Crystal	Symmetry	Case	Theory	Remark	Result	lab value
niobium pentoxide	No. 59	(0 1 0) face, 19.3 Å film	BLYP	-	electron affinity 4.38 eV	Nb2O5 (phase not stated): electron affinity = 4.25 eV
ordered Si$_{0.5}$Ge$_{0.5}$	No. 40	-	PBE0@PBE	-	computed band-gap energy 1.63 eV	Si0.5Ge0.5 (alloy, amorphous): optical gap = 1.43 eV (film, hydrogenated a-Si,Ge:H, about 50 at.% Ge, magnetron sputtered, Tauc plot)
Ba$_3$PbS$_2$O$_{10}$	No. 8	-	SevenNet-l3i5 (machine-learned potential)	-	B$_0$ 32 GPa	-
Cu2Zn	Cmcm	(001) surface, 5.5 Å film	PET-MAD-S 1.6 (machine-learned potential)	-	surface energy 1.61 J/m^2	-
ordered SnS$_{1.5}$Se$_{0.5}$	No. 26	sheet, 2 layers	PBE+D3(BJ)	doubtful	electron affinity 5.56 eV	-
anti-rutile dititanium nitride	-	neutral titanium vacancy defect (VTi), 24-atom cell	PBE	-	mean outward NN displacement Δr around the defect 0.025 angstrom; max. displacement of host atoms 0.111 angstrom	-
Sn3Se3S2O	-	sheet	HSE03	-	computed band-gap energy 1.79 eV	-
RhNi$_2$Al$_3$	No. 12	-	MACE-MPA-0 (machine-learned potential)	-	B$_0$ 177 GPa	-
BiSbSTe$_2$	-	sheet	HSE06	-	computed widest gap in the density of states around E$_F$ 1.173 eV; computed HOMO-LUMO energy gap ΔE$_{HL}$ 1.173 eV	-
Ge2Sb2Te5	Cm	(010) surface, 12.0 Å film	PBEsol	-	avg. NN distance r$_{NN}$ 2.781 angstrom; geometric slab thickness excluding atomic radii 9.714 angstrom; minimum distance between any two atoms 2.724 angstrom	-
damiaoite (PtIn$_2$)	-	-	WC	-	DOS within ~0.4 eV of E$_F$ 0.383 states/eV per atom	-
IrRh$_5$	-	(100) film, about 13 Å thick ({111} on the underlying cubic axes), with Cu for the outermost Rh	PBEsol	doubtful	DOS within ~0.2 eV of E$_F$ 1.193 states/eV per atom	-
Co2 Hf1 Sb2 Ti1	R3m	(11$\bar{2}$0) facet, 8.4 Å thick film	HSE06	-	ionization potential (IP) 4.49 eV	-
Lu2TaNbO8	P2	-	WC	doubtful: it includes the strain energy of another functional's geometry	formation energy per atom -3.25 eV per atom	-
orthorhombic tridymite (silica)	No. 20	(1 1 0) face, 13.2 Å film	r2SCAN	-	computed band-gap energy 2.41 eV	bulk SiO2 (quartz, P3121): band gap = 9.0 eV (approximate)
sodium zinc antimonide	-	(100) film, about 9 Å thick, with Mg for the outermost Zn	PBE	-	electron affinity 3.12 eV	-